Computed values

[PBEsol ΔSCF on r2SCAN+rVV10 geometries] bare Cu(111), surface Cu atom (bonded to 9 Cu, and to Sn of the adsorbate; level with the adsorbate-free surface's top heavy atom; one of 2 alike) beside reacted SnCl4 (split into Cl2Sn (on Cu) and 2 × Cl (on Cu)), coverage 1.14 per nm² (remark: its lab check passed, but had no case like this; other products may be lower): core-level Cu 2p3/2 binding energy (from the Fermi level, calibrated to one measured line) = 932.89 eV, core-level Cu 2p3/2 binding-energy shift (relative to the substrate's own line) = 0.08 eV